Compound, Space group, System, Method, Remark, Result
C6H2B2F2Se4, P-1, -, r2SCAN+D3(BJ), -, density 2.930 g/cm³; mean distance to the nearest neighbour 1.423 Å; lattice constant a 4.098 Å; lattice constant b 6.472 Å; lattice constant c 9.878 Å; mean distance from the F site to its first shell of neighbours 1.321 Å
triclinic C18H12As4, P-1, -, r2SCAN+D4+SOC, "doubtful: the cells may differ in a second way, such as a distortion that only some of them made, so their differences needn't come from the stated change", electron effective mass 0.72 m_e
Co5PtCu, I4mm, +2.25% shear strain between [110] and [001], HSE12, "doubtful: the cells may be in different spin or electronic states, so their differences needn't come from the stated change", density of states within about 0.2 eV of the Fermi level 0.255 states/eV per atom; spin polarisation near the Fermi level -19.46 %; largest spin moment on one atom 2.317 μB
tetragonal Cu4GaY5, P4/mmm, at a pressure of 1 GPa, DFT-PBEsol, -, volume 20.2 Å³/atom
monoclinic Cl6GeMn2, C2/m, constrained to the Mn2GeBr6 lattice, DFT (r2SCAN), doubtful, hole mass (harmonic mean over directions) 2.176 m_e
MgGa2SiN4, I-42m, -, DFT-PBEsol, -, volume 11.0 Å³/atom
rhombohedral LiRu3Y2, R-3m, -, BEEF-vdW, -, density of states within about 0.2 eV of the Fermi level 1.170 states/eV per atom
triclinic HfI2Te2, P-1, -, HSE06+D3, -, calculated band gap 1.57 eV
monoclinic Ba2PbS4Sr, P2/m, -, DFT (r2SCAN), -, volume 30.0 Å³/atom
orthorhombic ordered Sn0.5Si0.5N, Ima2, -, DFT (r2SCAN), -, calculated band gap 0.86 eV
monoclinic ordered Al0.5In0.5B4P3Sb2, Pm, -2% uniaxial deformation along [010], hybrid DFT (HSE06), -, "calculated smallest direct gap 0.599 eV; energy relative to the unstrained cell 4.318 meV/atom; uniaxial stress, positive in tension -4.640 GPa"
trigonal Co6Ge4Pd, P3m1, -, SevenNet-0 (machine-learned potential), -, lowest optical phonon at the zone centre (negative if imaginary) 44.05 cm⁻¹
cubic GeIr2Zn, Fm-3m, -, DFT-PBEsol, -, formation energy -0.20 eV/atom
hexagonal Ni7Pt, P-6m2, +1.5% uniaxial deformation along [11-20], SevenNet-0 (machine-learned potential), -, volume 11.5 Å³/atom
trigonal lithium hexafluorosilicate, P321, -, DFT-PBEsol, without LO-TO splitting, highest zone-center phonon 783 cm-1
monoclinic AuCl4Na5, C2/m, -, hybrid DFT (HSE06), -, volume 23.7 Å³/atom
BaSrGa2, P21/m, -, DFT (r2SCAN), -, volume 37.0 Å³/atom
LaAgSe, P4/nmm, -, DFT (LDA), -, density of states within about 0.2 eV of the Fermi level 0.177 states/eV per atom
thortveitite-type scandium disilicate, -, -, B3LYP, -, calculated smallest direct gap 6.728 eV
TiWIr6, P-6m2, -, hybrid DFT (HSE06), -, bulk modulus 370 GPa
Re3HfS4Te4, R3m, -, DFT (r2SCAN), -, density of states within about 0.4 eV of the Fermi level 0.425 states/eV per atom
rhombohedral BiLuO2, R-3m, -, hybrid DFT (HSE06), -, calculated band gap 0.00 eV
trigonal GeOSe, P3_1, -, TASK, -, electron effective mass 0.49 m_e
tetragonal Al3NiRu2, P4/mmm, -, MACE-MPA-0 (machine-learned potential), -, volume 13.1 Å³/atom